{"formula": "Sr3WS6", "sg": "C2/m", "xc": "r²SCAN", "calculated E_g (direct) [eV]": 0.643}
{"formula": "BaMoSe3", "sg": "P63/mmc", "xc": "optPBE-vdW", "remark": "doubtful", "DOS within ~0.2 eV of E_F [states/eV per atom]": 0.445}